Calculated properties

When CdSnAs2 (cadmium tin diarsenide) (R3m, no. 160) is calculated with r2SCAN+rVV10, the B0 is 55 GPa.
We ran r²SCAN on LiCo3O6 (C2/m) and found that its shear modulus μ is 45 GPa and its Young's modulus of elasticity is 115 GPa.